Relaxed structures from a DFT study of these cases:
- a 2-atom Nb cluster on bare RuAl(110)
- a single Nb adatom on bare RuAl(110)
- a 3-atom Nb cluster on bare RuAl(110)
- a 4-atom Nb cluster on bare RuAl(110)
- a 5-atom Nb cluster on bare RuAl(110)
- a 6-atom Nb cluster on bare RuAl(110)

They can include metastable forms and reference structures, such as a clean host or a free molecule. Learned potentials proposed many of the starting structures, and made any amorphous part.

A slab (Al32Nb4Ru32), relaxed in RPBE with the first 32 atoms held:
68
Lattice="11.9071 0 0 -5.9535 8.4196 0 0 0 24.8" pbc="T T F"
Al 1.488 0 2
Al 4.465 0 2
Al 7.442 0 2
Al 10.419 0 2
Ru 0 2.105 2
Ru 2.977 2.105 2
Ru 5.954 2.105 2
Ru 8.93 2.105 2
Al -1.488 4.21 2
Al 1.488 4.21 2
Al 4.465 4.21 2
Al 7.442 4.21 2
Ru -2.977 6.315 2
Ru 0 6.315 2
Ru 2.977 6.315 2
Ru 5.954 6.315 2
Ru 0 0 4.105
Ru 2.977 0 4.105
Ru 5.954 0 4.105
Ru 8.93 0 4.105
Al -1.488 2.105 4.105
Al 1.488 2.105 4.105
Al 4.465 2.105 4.105
Al 7.442 2.105 4.105
Ru -2.977 4.21 4.105
Ru 0 4.21 4.105
Ru 2.977 4.21 4.105
Ru 5.954 4.21 4.105
Al -4.465 6.315 4.105
Al -1.488 6.315 4.105
Al 1.488 6.315 4.105
Al 4.465 6.315 4.105
Ru -0.012 2.107 6.244
Ru 8.927 2.105 6.235
Al -1.531 4.21 6.204
Al 1.478 4.215 6.218
Al 4.486 4.214 6.215
Al 7.465 4.224 6.25
Al -4.47 8.41 6.245
Al 1.527 8.415 6.2
Al 4.454 0.004 6.257
Al 10.412 0.001 6.266
Ru 2.961 2.115 6.263
Ru 5.978 2.11 6.262
Ru -2.971 6.33 6.258
Ru -0.006 6.319 6.293
Ru 2.983 6.287 6.274
Ru 5.953 6.323 6.264
Al 1.41 2.072 8.336
Al 4.484 2.094 8.253
Ru 6.027 0.019 8.426
Ru 8.899 0.049 8.39
Al 10.41 2.066 8.421
Ru -2.937 4.194 8.403
Ru -0.052 4.21 8.421
Al -4.426 6.295 8.428
Al -1.497 6.328 8.439
Al 1.511 6.358 8.389
Al 4.444 6.381 8.411
Ru -5.928 8.389 8.41
Al 7.441 2.167 8.461
Ru 2.981 4.212 8.527
Ru 5.932 4.243 8.477
Ru 2.976 0.003 8.57
Nb 1.347 4.253 10.334
Nb 4.749 0.363 10.373
Nb 4.631 3.749 10.463
Nb 2.835 1.933 10.664

A slab (Al32Nb4Ru32, net moment 0.5 μB), relaxed in r2SCAN+rVV10 with the first 32 atoms held:
68
Lattice="11.9071 0 0 -5.9535 8.4196 0 0 0 24.8" pbc="T T F"
Al 1.488 0 2
Al 4.465 0 2
Al 7.442 0 2
Al 10.419 0 2
Ru 0 2.105 2
Ru 2.977 2.105 2
Ru 5.954 2.105 2
Ru 8.93 2.105 2
Al -1.488 4.21 2
Al 1.488 4.21 2
Al 4.465 4.21 2
Al 7.442 4.21 2
Ru -2.977 6.315 2
Ru 0 6.315 2
Ru 2.977 6.315 2
Ru 5.954 6.315 2
Ru 0 0 4.105
Ru 2.977 0 4.105
Ru 5.954 0 4.105
Ru 8.93 0 4.105
Al -1.488 2.105 4.105
Al 1.488 2.105 4.105
Al 4.465 2.105 4.105
Al 7.442 2.105 4.105
Ru -2.977 4.21 4.105
Ru 0 4.21 4.105
Ru 2.977 4.21 4.105
Ru 5.954 4.21 4.105
Al -4.465 6.315 4.105
Al -1.488 6.315 4.105
Al 1.488 6.315 4.105
Al 4.465 6.315 4.105
Al 1.52 0.002 6.158
Al 10.387 0.002 6.158
Ru 0 2.093 6.225
Ru 3.004 2.112 6.18
Ru 5.954 2.115 6.19
Ru 8.903 2.112 6.181
Al -1.502 4.214 6.187
Al 1.502 4.214 6.187
Al 4.472 4.218 6.199
Al 7.435 4.218 6.2
Ru -2.976 6.311 6.218
Ru 0 6.314 6.207
Ru 2.976 6.311 6.218
Ru 5.954 6.337 6.238
Al -1.46 8.418 6.178
Al 1.46 8.418 6.178
Al 1.6 2.142 8.189
Al 10.307 2.142 8.19
Ru 0 0.012 8.339
Ru 5.953 0.013 8.31
Al 4.469 2.095 8.303
Al 7.438 2.095 8.303
Ru -2.983 4.232 8.319
Ru 0 4.181 8.343
Ru 2.983 4.232 8.319
Ru 5.954 4.173 8.303
Al -1.464 6.313 8.329
Al 1.464 6.313 8.328
Al 4.465 6.284 8.304
Al 7.442 6.284 8.304
Ru -2.952 8.396 8.32
Ru 2.952 8.395 8.32
Nb 1.521 0.357 10.288
Nb 10.386 0.358 10.288
Nb 0.001 2.69 10.307
Nb 0 0.943 12.229

A slab (Al32Nb4Ru32, net moment 0.8 μB), relaxed in RPBE with the first 32 atoms held:
68
Lattice="11.9071 0 0 -5.9535 8.4196 0 0 0 24.8" pbc="T T F"
Al 1.488 0 2
Al 4.465 0 2
Al 7.442 0 2
Al 10.419 0 2
Ru 0 2.105 2
Ru 2.977 2.105 2
Ru 5.954 2.105 2
Ru 8.93 2.105 2
Al -1.488 4.21 2
Al 1.488 4.21 2
Al 4.465 4.21 2
Al 7.442 4.21 2
Ru -2.977 6.315 2
Ru 0 6.315 2
Ru 2.977 6.315 2
Ru 5.954 6.315 2
Ru 0 0 4.105
Ru 2.977 0 4.105
Ru 5.954 0 4.105
Ru 8.93 0 4.105
Al -1.488 2.105 4.105
Al 1.488 2.105 4.105
Al 4.465 2.105 4.105
Al 7.442 2.105 4.105
Ru -2.977 4.21 4.105
Ru 0 4.21 4.105
Ru 2.977 4.21 4.105
Ru 5.954 4.21 4.105
Al -4.465 6.315 4.105
Al -1.488 6.315 4.105
Al 1.488 6.315 4.105
Al 4.465 6.315 4.105
Al 1.516 0.002 6.222
Al 10.392 0.003 6.222
Ru 3.001 2.112 6.229
Ru 5.954 2.11 6.238
Ru 8.906 2.112 6.229
Al -1.498 4.212 6.24
Al 1.498 4.212 6.24
Al -1.472 8.416 6.227
Al 1.472 8.417 6.227
Ru 0 2.093 6.272
Al 4.475 4.22 6.25
Al 7.432 4.22 6.251
Ru -2.974 6.312 6.266
Ru 0 6.313 6.259
Ru 2.974 6.312 6.266
Ru 5.954 6.342 6.281
Al 1.595 2.132 8.306
Al 10.312 2.132 8.306
Ru 5.953 0.004 8.382
Al 4.472 2.097 8.419
Al 7.435 2.097 8.419
Ru -2.986 4.232 8.406
Ru 0.001 4.175 8.444
Ru 2.986 4.233 8.405
Ru 5.954 4.18 8.395
Al -1.466 6.306 8.448
Al 1.466 6.307 8.448
Al 4.47 6.296 8.418
Al 7.438 6.296 8.418
Ru -2.943 8.396 8.434
Ru 2.943 8.396 8.434
Ru 0 0.017 8.467
Nb 1.524 0.356 10.471
Nb 10.383 0.356 10.47
Nb -0.001 2.696 10.471
Nb 0 0.914 12.394

A slab (Al32Nb5Ru32), relaxed in PBEsol with the first 32 atoms held:
69
Lattice="11.9071 0 0 -5.9535 8.4196 0 0 0 24.8" pbc="T T F"
Al 1.488 0 2
Al 4.465 0 2
Al 7.442 0 2
Al 10.419 0 2
Ru 0 2.105 2
Ru 2.977 2.105 2
Ru 5.954 2.105 2
Ru 8.93 2.105 2
Al -1.488 4.21 2
Al 1.488 4.21 2
Al 4.465 4.21 2
Al 7.442 4.21 2
Ru -2.977 6.315 2
Ru 0 6.315 2
Ru 2.977 6.315 2
Ru 5.954 6.315 2
Ru 0 0 4.105
Ru 2.977 0 4.105
Ru 5.954 0 4.105
Ru 8.93 0 4.105
Al -1.488 2.105 4.105
Al 1.488 2.105 4.105
Al 4.465 2.105 4.105
Al 7.442 2.105 4.105
Ru -2.977 4.21 4.105
Ru 0 4.21 4.105
Ru 2.977 4.21 4.105
Ru 5.954 4.21 4.105
Al -4.465 6.315 4.105
Al -1.488 6.315 4.105
Al 1.488 6.315 4.105
Al 4.465 6.315 4.105
Al 1.473 0.013 6.17
Al 4.48 0.015 6.171
Al 7.458 0.005 6.191
Al 10.401 0.003 6.18
Ru 0 2.105 6.232
Ru 2.975 2.102 6.227
Ru 5.954 2.105 6.234
Ru 8.932 2.108 6.227
Al -1.473 4.197 6.17
Al 1.506 4.207 6.179
Al 4.449 4.205 6.191
Al 7.427 4.195 6.171
Ru -2.977 6.315 6.167
Ru 0.034 6.317 6.18
Ru 2.977 6.315 6.213
Ru 5.92 6.313 6.18
Al -1.478 6.313 8.081
Al 7.432 6.316 8.081
Ru 5.942 0.025 8.335
Ru 11.892 0.015 8.323
Ru 0.016 4.196 8.323
Ru 5.964 4.185 8.335
Ru 2.963 4.273 8.275
Ru 2.991 8.357 8.275
Ru 2.974 0.031 8.392
Al 1.496 2.141 8.376
Al 7.463 2.051 8.369
Al 10.412 2.069 8.376
Al 4.443 2.159 8.369
Ru 8.933 4.178 8.391
Al 1.426 6.331 8.398
Al 4.528 6.299 8.398
Nb -1.479 4.849 10.25
Nb 7.459 4.877 10.265
Nb -1.508 7.749 10.267
Nb -4.476 7.777 10.251
Nb -2.978 6.32 11.861

A slab (Al32Nb5Ru32, net moment 0.6 μB), relaxed in PBEsol with the first 32 atoms held:
69
Lattice="11.9071 0 0 -5.9535 8.4196 0 0 0 24.8" pbc="T T F"
Al 1.488 0 2
Al 4.465 0 2
Al 7.442 0 2
Al 10.419 0 2
Ru 0 2.105 2
Ru 2.977 2.105 2
Ru 5.954 2.105 2
Ru 8.93 2.105 2
Al -1.488 4.21 2
Al 1.488 4.21 2
Al 4.465 4.21 2
Al 7.442 4.21 2
Ru -2.977 6.315 2
Ru 0 6.315 2
Ru 2.977 6.315 2
Ru 5.954 6.315 2
Ru 0 0 4.105
Ru 2.977 0 4.105
Ru 5.954 0 4.105
Ru 8.93 0 4.105
Al -1.488 2.105 4.105
Al 1.488 2.105 4.105
Al 4.465 2.105 4.105
Al 7.442 2.105 4.105
Ru -2.977 4.21 4.105
Ru 0 4.21 4.105
Ru 2.977 4.21 4.105
Ru 5.954 4.21 4.105
Al -4.465 6.315 4.105
Al -1.488 6.315 4.105
Al 1.488 6.315 4.105
Al 4.465 6.315 4.105
Ru -0.022 2.105 6.217
Ru 2.976 2.105 6.222
Ru 5.976 2.105 6.217
Ru 8.93 2.105 6.185
Al -1.533 4.214 6.159
Al 1.488 4.212 6.159
Al 4.466 4.212 6.158
Al 7.487 4.214 6.16
Ru -2.977 6.34 6.221
Ru 2.977 6.289 6.221
Al -4.466 8.418 6.158
Al -1.487 8.418 6.159
Al 1.534 8.416 6.16
Al 4.42 8.416 6.16
Ru 0 6.315 6.257
Ru 5.954 6.315 6.257
Al 1.439 2.105 8.203
Al 4.513 2.105 8.201
Ru 8.93 0.043 8.286
Ru -0.036 4.229 8.301
Ru 5.989 4.229 8.301
Ru 8.932 4.167 8.286
Al -4.425 6.272 8.341
Al -1.527 6.274 8.342
Al 1.528 6.356 8.341
Al 4.425 6.356 8.342
Ru 0.036 8.402 8.301
Ru 5.919 8.4 8.3
Al 7.45 2.106 8.37
Al 10.411 2.104 8.37
Ru 2.977 4.231 8.41
Ru -2.977 8.399 8.41
Nb 1.235 0.234 10.226
Nb 4.718 0.24 10.227
Nb 1.237 3.976 10.226
Nb 4.719 3.97 10.227
Nb 2.976 2.105 10.523

A slab (Al32Nb5Ru32), relaxed in PBEsol with the first 32 atoms held:
69
Lattice="11.9071 0 0 -5.9535 8.4196 0 0 0 24.8" pbc="T T F"
Al 1.488 0 2
Al 4.465 0 2
Al 7.442 0 2
Al 10.419 0 2
Ru 0 2.105 2
Ru 2.977 2.105 2
Ru 5.954 2.105 2
Ru 8.93 2.105 2
Al -1.488 4.21 2
Al 1.488 4.21 2
Al 4.465 4.21 2
Al 7.442 4.21 2
Ru -2.977 6.315 2
Ru 0 6.315 2
Ru 2.977 6.315 2
Ru 5.954 6.315 2
Ru 0 0 4.105
Ru 2.977 0 4.105
Ru 5.954 0 4.105
Ru 8.93 0 4.105
Al -1.488 2.105 4.105
Al 1.488 2.105 4.105
Al 4.465 2.105 4.105
Al 7.442 2.105 4.105
Ru -2.977 4.21 4.105
Ru 0 4.21 4.105
Ru 2.977 4.21 4.105
Ru 5.954 4.21 4.105
Al -4.465 6.315 4.105
Al -1.488 6.315 4.105
Al 1.488 6.315 4.105
Al 4.465 6.315 4.105
Ru -0.031 2.105 6.175
Ru 2.977 2.105 6.166
Ru 5.985 2.105 6.174
Ru 8.93 2.105 6.203
Al -1.504 4.212 6.188
Al 1.474 4.226 6.175
Al 4.479 4.226 6.174
Al 7.458 4.212 6.187
Ru -2.977 6.314 6.224
Ru 0 6.315 6.229
Ru 2.977 6.315 6.224
Ru 5.954 6.315 6.229
Al -4.479 8.404 6.174
Al -1.474 8.404 6.174
Al 1.504 8.418 6.188
Al 4.449 8.418 6.187
Al 1.474 2.105 8.076
Al 4.48 2.105 8.076
Ru 8.93 0.049 8.274
Ru -0.009 4.228 8.334
Ru 5.964 4.228 8.332
Ru 8.931 4.161 8.274
Ru 0.009 8.402 8.334
Ru 5.943 8.402 8.331
Al -1.444 2.105 8.373
Al 7.398 2.105 8.373
Ru 2.977 4.237 8.398
Al -1.499 6.282 8.364
Al 1.498 6.347 8.365
Al 4.455 6.348 8.365
Al 7.452 6.282 8.364
Ru -2.977 8.392 8.397
Nb 1.49 0.663 10.256
Nb 4.458 0.672 10.26
Nb 1.494 3.537 10.261
Nb 4.462 3.544 10.258
Nb 2.976 2.103 11.885

A slab (Al32Nb5Ru32, net moment 4.6 μB), relaxed in r2SCAN+rVV10 with the first 32 atoms held:
69
Lattice="11.9071 0 0 -5.9535 8.4196 0 0 0 24.8" pbc="T T F"
Al 1.488 0 2
Al 4.465 0 2
Al 7.442 0 2
Al 10.419 0 2
Ru 0 2.105 2
Ru 2.977 2.105 2
Ru 5.954 2.105 2
Ru 8.93 2.105 2
Al -1.488 4.21 2
Al 1.488 4.21 2
Al 4.465 4.21 2
Al 7.442 4.21 2
Ru -2.977 6.315 2
Ru 0 6.315 2
Ru 2.977 6.315 2
Ru 5.954 6.315 2
Ru 0 0 4.105
Ru 2.977 0 4.105
Ru 5.954 0 4.105
Ru 8.93 0 4.105
Al -1.488 2.105 4.105
Al 1.488 2.105 4.105
Al 4.465 2.105 4.105
Al 7.442 2.105 4.105
Ru -2.977 4.21 4.105
Ru 0 4.21 4.105
Ru 2.977 4.21 4.105
Ru 5.954 4.21 4.105
Al -4.465 6.315 4.105
Al -1.488 6.315 4.105
Al 1.488 6.315 4.105
Al 4.465 6.315 4.105
Al 7.492 0 6.165
Al 10.369 0 6.164
Ru -0.015 2.105 6.224
Ru 2.976 2.105 6.232
Ru 5.969 2.105 6.224
Ru 8.93 2.105 6.187
Al -1.538 4.21 6.164
Al 1.488 4.213 6.159
Al 4.465 4.213 6.159
Al 7.492 4.21 6.165
Ru -2.976 6.338 6.219
Ru 2.977 6.292 6.22
Al -4.465 8.417 6.159
Al -1.488 8.417 6.159
Ru 0 6.315 6.256
Ru 5.954 6.315 6.256
Al 1.444 2.105 8.208
Al 4.509 2.105 8.206
Ru 8.93 0.042 8.318
Al 7.452 2.105 8.347
Al 10.409 2.104 8.347
Ru -0.035 4.229 8.317
Ru 5.988 4.229 8.317
Ru 8.931 4.168 8.318
Al -4.422 6.273 8.321
Al -1.531 6.274 8.322
Al 1.531 6.356 8.321
Al 4.422 6.356 8.322
Ru 0.034 8.401 8.317
Ru 5.919 8.4 8.317
Ru 2.977 4.238 8.431
Ru -2.977 8.391 8.431
Nb 1.224 0.236 10.248
Nb 4.73 0.242 10.249
Nb 1.225 3.974 10.248
Nb 4.731 3.968 10.249
Nb 2.976 2.105 10.561

A slab (Al32Nb5Ru32, net moment 0.7 μB), relaxed in RPBE with the first 32 atoms held:
69
Lattice="11.9071 0 0 -5.9535 8.4196 0 0 0 24.8" pbc="T T F"
Al 1.488 0 2
Al 4.465 0 2
Al 7.442 0 2
Al 10.419 0 2
Ru 0 2.105 2
Ru 2.977 2.105 2
Ru 5.954 2.105 2
Ru 8.93 2.105 2
Al -1.488 4.21 2
Al 1.488 4.21 2
Al 4.465 4.21 2
Al 7.442 4.21 2
Ru -2.977 6.315 2
Ru 0 6.315 2
Ru 2.977 6.315 2
Ru 5.954 6.315 2
Ru 0 0 4.105
Ru 2.977 0 4.105
Ru 5.954 0 4.105
Ru 8.93 0 4.105
Al -1.488 2.105 4.105
Al 1.488 2.105 4.105
Al 4.465 2.105 4.105
Al 7.442 2.105 4.105
Ru -2.977 4.21 4.105
Ru 0 4.21 4.105
Ru 2.977 4.21 4.105
Ru 5.954 4.21 4.105
Al -4.465 6.315 4.105
Al -1.488 6.315 4.105
Al 1.488 6.315 4.105
Al 4.465 6.315 4.105
Al 1.487 0.001 6.219
Al 4.467 0.001 6.219
Ru 8.93 2.105 6.237
Al -1.531 4.214 6.214
Al 1.487 4.209 6.219
Al 4.466 4.21 6.219
Al 7.485 4.214 6.214
Al 1.531 8.416 6.214
Al 4.422 8.416 6.214
Ru -0.017 2.105 6.276
Ru 2.977 2.105 6.285
Ru 5.971 2.105 6.276
Ru -2.977 6.343 6.271
Ru 0 6.315 6.304
Ru 2.977 6.287 6.271
Ru 5.954 6.315 6.304
Al 1.443 2.105 8.326
Al 4.51 2.105 8.325
Ru 8.93 0.035 8.399
Ru -0.039 4.228 8.425
Ru 5.993 4.227 8.425
Ru 8.931 4.175 8.399
Al -4.427 6.285 8.434
Al -1.526 6.285 8.435
Al 1.526 6.345 8.434
Al 4.427 6.345 8.435
Ru 0.039 8.403 8.425
Ru 5.914 8.402 8.425
Al 7.455 2.105 8.475
Al 10.406 2.105 8.476
Ru 2.977 4.226 8.55
Ru -2.977 8.404 8.55
Nb 1.21 0.223 10.403
Nb 4.745 0.228 10.404
Nb 1.21 3.987 10.403
Nb 4.745 3.983 10.404
Nb 2.976 2.105 10.717

A slab (Al32Nb5Ru32, net moment 1.7 μB), relaxed in r2SCAN+rVV10 with the first 32 atoms held:
69
Lattice="11.9071 0 0 -5.9535 8.4196 0 0 0 24.8" pbc="T T F"
Al 1.488 0 2
Al 4.465 0 2
Al 7.442 0 2
Al 10.419 0 2
Ru 0 2.105 2
Ru 2.977 2.105 2
Ru 5.954 2.105 2
Ru 8.93 2.105 2
Al -1.488 4.21 2
Al 1.488 4.21 2
Al 4.465 4.21 2
Al 7.442 4.21 2
Ru -2.977 6.315 2
Ru 0 6.315 2
Ru 2.977 6.315 2
Ru 5.954 6.315 2
Ru 0 0 4.105
Ru 2.977 0 4.105
Ru 5.954 0 4.105
Ru 8.93 0 4.105
Al -1.488 2.105 4.105
Al 1.488 2.105 4.105
Al 4.465 2.105 4.105
Al 7.442 2.105 4.105
Ru -2.977 4.21 4.105
Ru 0 4.21 4.105
Ru 2.977 4.21 4.105
Ru 5.954 4.21 4.105
Al -4.465 6.315 4.105
Al -1.488 6.315 4.105
Al 1.488 6.315 4.105
Al 4.465 6.315 4.105
Ru -0.03 2.105 6.182
Ru 2.977 2.105 6.178
Ru 5.984 2.105 6.182
Ru 8.93 2.105 6.202
Al -1.513 4.211 6.191
Al 1.472 4.223 6.173
Al 4.482 4.223 6.173
Al 7.468 4.211 6.191
Ru -2.977 6.32 6.228
Ru 0 6.315 6.235
Ru 2.977 6.31 6.228
Ru 5.954 6.315 6.236
Al -4.482 8.406 6.173
Al -1.471 8.406 6.174
Al 1.513 8.418 6.191
Al 4.44 8.418 6.19
Al 1.465 2.105 8.084
Al 4.489 2.105 8.084
Ru 8.931 0.04 8.309
Al -1.461 2.106 8.345
Al 7.415 2.104 8.345
Ru -0.018 4.225 8.346
Ru 5.973 4.225 8.345
Ru 8.93 4.17 8.309
Ru 0.018 8.405 8.346
Ru 5.934 8.405 8.345
Ru 2.977 4.23 8.411
Al -1.498 6.29 8.357
Al 1.499 6.34 8.356
Al 4.455 6.339 8.357
Al 7.452 6.29 8.358
Ru -2.977 8.4 8.411
Nb 1.485 0.652 10.273
Nb 4.465 0.658 10.276
Nb 1.489 3.553 10.275
Nb 4.469 3.559 10.273
Nb 2.977 2.105 11.967

A slab (Al32Nb5Ru32), relaxed in RPBE with the first 32 atoms held:
69
Lattice="11.9071 0 0 -5.9535 8.4196 0 0 0 24.8" pbc="T T F"
Al 1.488 0 2
Al 4.465 0 2
Al 7.442 0 2
Al 10.419 0 2
Ru 0 2.105 2
Ru 2.977 2.105 2
Ru 5.954 2.105 2
Ru 8.93 2.105 2
Al -1.488 4.21 2
Al 1.488 4.21 2
Al 4.465 4.21 2
Al 7.442 4.21 2
Ru -2.977 6.315 2
Ru 0 6.315 2
Ru 2.977 6.315 2
Ru 5.954 6.315 2
Ru 0 0 4.105
Ru 2.977 0 4.105
Ru 5.954 0 4.105
Ru 8.93 0 4.105
Al -1.488 2.105 4.105
Al 1.488 2.105 4.105
Al 4.465 2.105 4.105
Al 7.442 2.105 4.105
Ru -2.977 4.21 4.105
Ru 0 4.21 4.105
Ru 2.977 4.21 4.105
Ru 5.954 4.21 4.105
Al -4.465 6.315 4.105
Al -1.488 6.315 4.105
Al 1.488 6.315 4.105
Al 4.465 6.315 4.105
Ru -0.027 2.105 6.233
Ru 2.977 2.105 6.229
Ru 5.981 2.105 6.233
Al -1.506 4.213 6.242
Al 1.475 4.221 6.235
Al 4.479 4.221 6.235
Al 7.46 4.213 6.242
Al -4.478 8.408 6.235
Al -1.475 8.408 6.235
Al 1.506 8.416 6.243
Al 4.447 8.416 6.242
Ru 8.93 2.105 6.254
Ru -2.976 6.323 6.272
Ru 0 6.315 6.279
Ru 2.977 6.306 6.272
Ru 5.954 6.315 6.279
Al 1.471 2.105 8.197
Al 4.483 2.105 8.197
Ru 8.93 0.041 8.39
Ru 8.93 4.169 8.39
Al -1.455 2.105 8.478
Al 7.409 2.105 8.478
Ru -0.019 4.228 8.453
Ru 2.977 4.233 8.541
Ru 5.973 4.228 8.452
Al -1.5 6.291 8.465
Al 1.501 6.338 8.463
Al 4.453 6.338 8.464
Al 7.455 6.292 8.463
Ru -2.977 8.397 8.541
Ru 0.018 8.402 8.453
Ru 5.934 8.401 8.451
Nb 1.473 0.666 10.438
Nb 4.474 0.671 10.441
Nb 1.476 3.54 10.439
Nb 4.477 3.545 10.438
Nb 2.974 2.105 12.126

A slab (Al32Nb6Ru32), relaxed in PBEsol with the first 32 atoms held:
70
Lattice="11.9071 0 0 -5.9535 8.4196 0 0 0 24.8" pbc="T T F"
Al 1.488 0 2
Al 4.465 0 2
Al 7.442 0 2
Al 10.419 0 2
Ru 0 2.105 2
Ru 2.977 2.105 2
Ru 5.954 2.105 2
Ru 8.93 2.105 2
Al -1.488 4.21 2
Al 1.488 4.21 2
Al 4.465 4.21 2
Al 7.442 4.21 2
Ru -2.977 6.315 2
Ru 0 6.315 2
Ru 2.977 6.315 2
Ru 5.954 6.315 2
Ru 0 0 4.105
Ru 2.977 0 4.105
Ru 5.954 0 4.105
Ru 8.93 0 4.105
Al -1.488 2.105 4.105
Al 1.488 2.105 4.105
Al 4.465 2.105 4.105
Al 7.442 2.105 4.105
Ru -2.977 4.21 4.105
Ru 0 4.21 4.105
Ru 2.977 4.21 4.105
Ru 5.954 4.21 4.105
Al -4.465 6.315 4.105
Al -1.488 6.315 4.105
Al 1.488 6.315 4.105
Al 4.465 6.315 4.105
Al 1.453 0.002 6.184
Al 4.456 0.013 6.184
Al 7.444 0.002 6.164
Al 10.457 0.012 6.166
Ru 0.007 2.131 6.221
Ru 2.965 2.094 6.242
Ru 5.96 2.079 6.221
Ru 8.919 2.116 6.243
Al -1.498 4.197 6.184
Al 1.491 4.208 6.163
Al 4.504 4.198 6.166
Al 7.406 4.208 6.184
Ru -2.977 6.315 6.197
Ru -0.009 6.315 6.197
Ru 2.994 6.315 6.213
Ru 5.938 6.315 6.161
Al -1.489 6.314 8.223
Al 1.504 6.315 8.164
Al 7.372 6.315 8.23
Ru 8.951 0.02 8.307
Al 1.474 2.045 8.34
Al -1.467 2.075 8.294
Al 4.487 2.134 8.294
Al 7.427 2.166 8.34
Ru 2.999 4.191 8.306
Ru 5.936 4.242 8.298
Ru 5.936 8.388 8.298
Ru 5.982 0.011 8.416
Ru 0.029 4.199 8.415
Ru 8.906 4.234 8.366
Al 4.453 6.315 8.35
Ru -3.002 8.396 8.366
Nb 1.787 4.589 10.24
Nb 1.785 8.041 10.241
Nb 4.309 0.007 10.345
Nb -1.641 4.2 10.346
Nb -3.011 6.312 10.556
Nb -0.061 6.314 10.572

A slab (Al32Nb6Ru32), relaxed in PBEsol with the first 32 atoms held:
70
Lattice="11.9071 0 0 -5.9535 8.4196 0 0 0 24.8" pbc="T T F"
Al 1.488 0 2
Al 4.465 0 2
Al 7.442 0 2
Al 10.419 0 2
Ru 0 2.105 2
Ru 2.977 2.105 2
Ru 5.954 2.105 2
Ru 8.93 2.105 2
Al -1.488 4.21 2
Al 1.488 4.21 2
Al 4.465 4.21 2
Al 7.442 4.21 2
Ru -2.977 6.315 2
Ru 0 6.315 2
Ru 2.977 6.315 2
Ru 5.954 6.315 2
Ru 0 0 4.105
Ru 2.977 0 4.105
Ru 5.954 0 4.105
Ru 8.93 0 4.105
Al -1.488 2.105 4.105
Al 1.488 2.105 4.105
Al 4.465 2.105 4.105
Al 7.442 2.105 4.105
Ru -2.977 4.21 4.105
Ru 0 4.21 4.105
Ru 2.977 4.21 4.105
Ru 5.954 4.21 4.105
Al -4.465 6.315 4.105
Al -1.488 6.315 4.105
Al 1.488 6.315 4.105
Al 4.465 6.315 4.105
Al 4.454 0.009 6.186
Al 7.412 0.003 6.157
Al 10.44 0.029 6.161
Ru 0.026 2.091 6.227
Ru 2.959 2.102 6.22
Ru 5.979 2.119 6.227
Ru 8.913 2.108 6.221
Al -1.501 4.202 6.186
Al 1.458 4.208 6.157
Al 4.486 4.181 6.161
Al 7.462 4.235 6.187
Ru -2.96 6.315 6.178
Ru -0.032 6.315 6.176
Ru 3.019 6.315 6.199
Ru 5.918 6.315 6.247
Al -4.445 8.395 6.187
Al 1.476 6.315 8.061
Ru 8.91 0.107 8.297
Al 4.49 2.004 8.266
Al -1.463 2.205 8.266
Ru 2.956 4.102 8.296
Ru -2.959 4.242 8.294
Al -4.401 6.314 8.266
Ru -2.961 8.387 8.294
Al 1.446 2.022 8.371
Al 7.401 2.188 8.37
Ru 0.026 4.224 8.36
Ru 5.929 4.265 8.368
Al -1.458 6.316 8.37
Al 4.29 6.314 8.402
Ru 0.027 8.406 8.36
Ru 5.929 8.364 8.368
Nb 1.597 4.864 10.217
Nb 1.598 7.765 10.218
Nb 10.47 0.13 10.281
Nb 4.516 4.079 10.281
Nb 5.908 6.314 10.619
Nb 3.521 6.314 11.469

A slab (Al32Nb6Ru32, net moment 3.2 μB), relaxed in r2SCAN+rVV10 with the first 32 atoms held:
70
Lattice="11.9071 0 0 -5.9535 8.4196 0 0 0 24.8" pbc="T T F"
Al 1.488 0 2
Al 4.465 0 2
Al 7.442 0 2
Al 10.419 0 2
Ru 0 2.105 2
Ru 2.977 2.105 2
Ru 5.954 2.105 2
Ru 8.93 2.105 2
Al -1.488 4.21 2
Al 1.488 4.21 2
Al 4.465 4.21 2
Al 7.442 4.21 2
Ru -2.977 6.315 2
Ru 0 6.315 2
Ru 2.977 6.315 2
Ru 5.954 6.315 2
Ru 0 0 4.105
Ru 2.977 0 4.105
Ru 5.954 0 4.105
Ru 8.93 0 4.105
Al -1.488 2.105 4.105
Al 1.488 2.105 4.105
Al 4.465 2.105 4.105
Al 7.442 2.105 4.105
Ru -2.977 4.21 4.105
Ru 0 4.21 4.105
Ru 2.977 4.21 4.105
Ru 5.954 4.21 4.105
Al -4.465 6.315 4.105
Al -1.488 6.315 4.105
Al 1.488 6.315 4.105
Al 4.465 6.315 4.105
Al 1.448 0.001 6.187
Al 4.457 0.015 6.185
Al 7.442 0.002 6.166
Al 10.462 0.009 6.171
Ru 0.007 2.129 6.221
Ru 2.966 2.098 6.243
Ru 5.96 2.082 6.221
Ru 8.919 2.112 6.243
Al -1.497 4.194 6.185
Al 1.489 4.208 6.166
Al 4.509 4.202 6.171
Al 7.402 4.209 6.187
Ru -2.971 6.315 6.204
Ru -0.012 6.315 6.206
Ru 2.987 6.315 6.221
Ru 5.94 6.315 6.166
Al -1.486 6.315 8.238
Al 1.495 6.315 8.168
Al 7.379 6.315 8.213
Ru 8.951 0.017 8.326
Al 1.472 2.044 8.32
Al -1.465 2.074 8.276
Al 4.489 2.136 8.276
Al 7.426 2.166 8.32
Ru 2.998 4.192 8.326
Ru 5.94 4.244 8.327
Al 4.457 6.315 8.33
Ru 5.94 8.386 8.327
Ru 5.981 0.015 8.435
Ru 0.028 4.195 8.434
Ru 8.907 4.23 8.38
Ru -3 8.399 8.38
Nb 1.799 4.59 10.262
Nb 1.8 8.039 10.262
Nb 4.298 0.017 10.367
Nb -1.656 4.193 10.367
Nb -3.045 6.315 10.574
Nb -0.052 6.315 10.604
